GaAs (gallium arsenide), N-S pair (N_{As}–S_{As}), charge 0, spin 1/2, about Cs symmetry, nucleus: As with 4 Ga at 2.44 to 2.55 Å, 2.55 Å from the atom with the most spin, mean of 2 alike | hybrid DFT (HSE06) (remark: this charge is never the stable one; probably depends on the cell's size; the isotropic part lacks core polarization; in a test radical the isotropic part was over 25% off the all-electron value) | ⁷⁵As A-tensor principal value closest to zero 160 MHz | principal HFCC A(⁷⁵As), intermediate in magnitude 162 MHz | ⁷⁵As A-tensor principal value A3 (ordered by increasing magnitude) 203 MHz
bilayer of H-WSTe (S-W-Te from the bottom) with its upper layer shifted 1/6 of the cell's long diagonal from AbA AbA stacking, sites lettered from the bottom, anions in capitals, AbA BcB is at 1/3 | r²SCAN+rVV10 (remark: not checked against measurements; rough, as the gap is nearly or fully closed) | E − E(AbA BcB) 50.66 meV per unit cell | interlayer distance between facing atomic planes 3.677 Å | out-of-plane potential difference (top minus bottom, in vacuum) 2727.4 mV
MgO (magnesium oxide), Ga-vacancy pair (Ga_{Mg}–Vac_{O}), charge +1, atom: Mg with 5 O at 2.02 to 2.08 Å, 2.2 Å from the defect | DFT (r2SCAN) | ground-state partial charge on magnesium from Bader analysis 1.66 e | Δq_Bader(Mg) relative to the pristine bulk -0.01 e
ligand redistribution MoO2Br2(g) + GeH4(g) → MoH(O)2Br(g) + GeH3Br(g) | PW6B95-D3(BJ)//ωB97X-D3(BJ) (remark: not checked against measurements) | ΔH_rxn at 298 K 62.6 kJ/mol
tetragonal (P42/nmc) Hf0.5Zr0.5O2 with Al on 12.5% of the cation sites and compensating vacancies on 3.12% of the O sites, clamped to the polar phase's (111) plane at -2% biaxial strain, in its own lowest orientation, one quasi-random Hf14Zr14Al4O62 cell | DFT-PBEsol (remark: the same calculation in r2SCAN+rVV10 missed its lab check; the monoclinic phase is strongly distorted; the tetragonal cell is distorted, and is tetragonal only on average) | relative energy ΔE (vs. monoclinic film) -36.1 meV per formula unit
ZnO (zinc oxide) [P6_3mc], B4 structure, shear plane (0001), shear direction [1-100], other stresses relaxed to a constant 2 GPa hydrostatic tension, stress and strain as increments from the hydrostatic state | DFT (r2SCAN) | ε⊥ (normal to the slip plane) at shear strain γ = 1.4% 0.0 % | ε⊥ (normal to the slip plane) at shear strain γ = 3.5% 0.0 % | ε⊥ (normal to the slip plane) at shear strain γ = 7% 0.1 % | ε⊥ (normal to the slip plane) at shear strain γ = 10.5% 0.2 % | ε⊥ (normal to the slip plane) at shear strain γ = 14% 0.3 % | ε⊥ (normal to the slip plane) at shear strain γ = 17.5% 0.4 %
polar orthorhombic (Pca21) Hf0.5Zr0.5O2 with Lu on 6.25% of the cation sites and compensating vacancies on 1.56% of the O sites, Hf15Zr15Lu2O63 SQS supercell, one configuration, matched to the polar phase's (001) plane at 0% biaxial strain, own lowest-energy orientation | DFT-PBEsol (remark: not checked against measurements) | calculated band gap (counting any defect levels) 3.40 eV
indium gallium oxide (amorphous, 1 In per 1 Ga), Ga atom (neighbours O at 1.85, 1.86 and 1.86 Å; nearest metal Ga at 3.05 Å; 1.95 Å from the defect) with the most spin in its sphere at an O vacancy holding one H (charge 0; as H on metal; the missing O was bonded to 2 In and 1 Ga; nearest metals Ga at 2.0 Å, In at 2.0 Å, In at 2.1 Å, In at 3.7 Å and Ga at 3.7 Å) | LAK on r²SCAN geometries (remark: not checked against measurements; a learned potential made the glass; it may ionize in a larger cell; the isotropic part lacks core polarization; this form is never the stable one in HSE06) | isotropic hyperfine coupling a_iso of gallium-69 3017 MHz | smallest-magnitude principal value of the ⁶⁹Ga hyperfine tensor 2945 MHz | intermediate-magnitude principal value of the ⁶⁹Ga hyperfine tensor 2945 MHz | ⁶⁹Ga HFC tensor principal value of greatest magnitude 3159 MHz
monoclinic (P21/c) ZrO2 with S on 1.56% of the anion sites, Zr32O63S periodic cell, no epitaxial constraint, relaxed lattice | r²SCAN+rVV10 | monoclinic angle 98.9 deg | volume/cation 35.07 Å^3
silver at the coincidence-lattice interface of iridium (111) with the titanium-terminated (111) face of TiN, solute on the most compressed Ir site, one per 1.02 nm², 16:13 cell match, 13.9° rotation, TiN strain 0.8% and 0.8% | DFT (r2SCAN) (remark: not checked against measurements; an idealized interface, with no sites tried inside the TiN) | dopant or impurity segregation energy, bulk Ir substitutional site as zero (negative if trapped) -0.19 eV
ZrO2 in the polar orthorhombic phase (space group Pca2_1, No. 29) with uncompensated V_O on 1.56% of O sites, (001) film, -2% biaxial, Zr32O63 cell, uniform reversal (polar and spacer layers interchange) | HSE06 on r²SCAN+rVV10 geometries (remark: not checked against measurements) | polarisation switching barrier 39.9 meV per formula unit
threefold-coordinated C with one dangling bond and three C neighbours, near the SiO2/diamond(111) interface, 0.9 Å into the diamond from interface 2 | TASK (remark: one site in one model; one charge is only metastable; the same calculation in HSE06 failed its lab check on Si and SiC) | transition level above valence band of diamond (+1/0) -0.61 eV
antipolar o-ZrO2 (001) film (Pbca, freestanding, 6 cation layers thick), planes indexed in a 10.1 × 5.3 × 5.1 Å lattice, strained by +3% along both in-plane axes, bare surfaces | one-shot HSE06 on r²SCAN+rVV10 orbitals and geometries (remark: not checked against measurements; it may have no barrier to the lower form; only metastable) | E_surf (mean of both faces, relative to the equally strained crystal) 1.35 J m⁻² | energy with respect to strain-free monoclinic bulk (P21/c) 547.7 meV per cation
(0001)-oriented wurtzite Al0.67Sc0.33N between shorted (111)-oriented aluminum electrodes, 8 cation planes thick, ordered alloy with zigzag chains of the rarer cation, fcc Al strained to fit the film, abrupt single-domain model, polarized from bottom to top, with one N vacancy in the layer of cation plane 3 from the bottom, one per 55 Å², neutral cell, planes counted from the interface that the polarization points away from | r²SCAN+rVV10 (remark: not checked against measurements; an electrode reconstructed) | change in band position relative to the Fermi level in cation plane 7 on introducing the defect -0.12 eV | change in band position relative to the Fermi level in cation plane 8 on introducing the defect -0.02 eV
clean Cu(111), reaction F* + BF2* → BF3 (ligand's removal by a reducing agent's fragment; following BF3 → BF2* + F*; the grafted B is bonded to two Cu of the surface), in-plane supercell area 0.88 nm² | transition-state theory on r²SCAN+rVV10 (remark: not checked against measurements) | log₁₀ of the first-order rate constant for barrier crossing at 100 °C, in s⁻¹ 8.7 | log₁₀ of the first-order rate constant for barrier crossing at 200 °C, in s⁻¹ 9.5 | log₁₀ of the first-order rate constant for barrier crossing at 300 °C, in s⁻¹ 10.1 | log₁₀ of the first-order rate constant for barrier crossing at 400 °C, in s⁻¹ 10.4
a free-standing (100) film of 6 cation layers cut from β (C2/m) Ga2O3, indexed on a 12.2 × 3.0 × 5.8 Å cell, 2×1 cell, bare, doped with 2 N for O and 1 O vacancy per 35 Å² cell, dopants in the second cation layer | r²SCAN+rVV10 (remark: not checked against measurements) | average bond vector change in regions remote from the dopants 0.01 Å
ZrC [Fm-3m], F migration by the interstitial mechanism, at rest F takes a site of C and pushes that atom out | r²SCAN+rVV10 + harmonic transition-state theory on rescaled r²SCAN geometries and vibrations (remark: not checked against measurements; most of the impurity would be trapped at vacancies, so a measured diffusivity would be lower; reaching this path from the most stable site may cost more) | log₁₀[D(100 °C)/(m² s⁻¹)] -51.0 | log₁₀[D(400 °C)/(m² s⁻¹)] -31.7 | log₁₀[D(800 °C)/(m² s⁻¹)] -22.8 | Arrhenius activation energy Ea of diffusion at 400 °C 3.21 eV | log10 of the diffusion pre-exponential factor D0 (m²/s) at 400 °C -7.7
amorphous In-Zn oxide (In:Zn = 5:1), O atom (neighbours Zn at 1.99 Å (which has 4 O), In at 2.10 Å (5 O), In at 2.20 Å (5 O), In at 2.38 Å (5 O); 3.97 Å from the defect) at an O vacancy (charge +2; the missing O was bonded to 4 In; nearest metals In at 2.2 Å, In at 2.2 Å, In at 2.4 Å, In at 2.4 Å and In at 3.0 Å) | HSE06 ΔSCF on r²SCAN geometries (remark: not checked against measurements; a learned potential made the glass; without the cell's charged background, about 0.2 eV higher per unit of positive charge) | ΔBE(O 1s) relative to the O mean in the defect-free film 0.70 eV
gas-phase dissociation NbCl4(OSiMe3) → NbCl4 + OSiMe3 | B2GP-PLYP-D3(BJ)//ωB97X-D3(BJ) (remark: not checked against measurements) | D_0 4.33 eV
wurtzite GaN [P63mc], Be on Ga's site next to Zn on Ga's site, net spin 1 μB at charge -1 and 0 μB at charge -2 | r²SCAN + one-dimensional multiphonon theory with HSE06 coupling (remark: the pair isn't bound at some charges; from an extrapolated curve; other routes probably dominate; near or past the s-wave limit, so it only shows fast capture; such values missed their lab check badly, and real capture can be far faster) | direct multiphonon hole capture cross-section at 300 K, charge state -2 3.5e-14 cm²
α-cristobalite SiO2(101) with 4.9 single silanols per nm², band of the antisymmetric Hf-N stretch of N bonded to two C and Hf (mixed with the rock of CH3 bonded to N; symmetric N-C stretch of CH3 bonded to N; one mode per cell) at the reacting site after the step Mg-O-H* + Hf(NMe2)4 → Mg-O-Hf(NMe2)3* + HNMe2 (earlier: MgCp2 binds at O-H and loses Cp as CpH, then H2O replaces the grafted group's Cp with OH, releasing CpH), 1.6 nm² cell | rev-vdW-DF2 (remark: the product may have lower forms) | mean internuclear distance r of the bonds taking part in the stretch 2.037 Å
a-In–Ga–Zn–O with cation ratio In:Ga:Zn = 3:1:2, O atom (neighbours Zn at 1.90 Å (which has 4 O), In at 2.05 Å (5 O), In at 2.08 Å (6 O)), undefected host, quenched structure no. 7, broadening width 1 eV, energies corrected to reproduce the experimental peak in ZnO | r²SCAN with a full core hole (remark: such values missed their lab check; a learned potential made the glass) | photon energy at which the O K-edge absorption cross section first reaches 0.25 Mb 531.13 eV | intensity-weighted mean energy of the O K-edge absorption (528–548 eV) 538.33 eV | X-ray absorption peak energy Ep (O K edge, 1st of 3 peaks) 535.3 eV | absorption peak position E_peak at the O K edge (peak 2 of 3) 537.1 eV | O K-edge XANES peak position (peak 3 of 3) 543.6 eV
AlN (aluminum nitride), Ga-Hf pair (Ga_{Al}–Hf_{Al}), charge +1, atom: N with 2 Al at 1.90 Å, 1 Ga at 1.97 Å and 1 Hf at 2.04 Å, 2.0 Å from the defect | r²SCAN ΔSCF (remark: such values missed their lab check) | ΔBE(N 1s) vs. defect-free bulk 0.75 eV | initial-state N 1s binding-energy shift with respect to the pristine crystal 1.06 eV | core-hole screening component of the nitrogen 1s XPS chemical shift vs. the defect-free crystal -0.31 eV
the reaction ZrCpCl3* → ZrCl3* + (Cp)* on Al-terminated D023-ZrAl3(110) | rev-vdW-DF2 (remark: this method missed its lab check; DFT didn't follow the whole path) | activation energy (Ea) relative to the adsorbed reactant state 1.29 eV | ETS − E(gas-phase reactant) -0.34 eV